First-principles data

monoclinic In3AlGa2Zn3O12 in Cm was studied in DFT-PBE (remark: doubtful: it includes the strain energy of another functional's geometry), where its energy of mixing from InGaZnO4 and InAlZnO4 in the R3m structure equals -3.764 meV/atom.
Within DFT-r2SCAN, In2AlGaZn2O8 in R3m (remark: doubtful: the cell and its end members may not have kept one structure) is found to have an energy of mixing from InGaZnO4 and InAlZnO4 in the R3m structure of 1.600 meV/atom.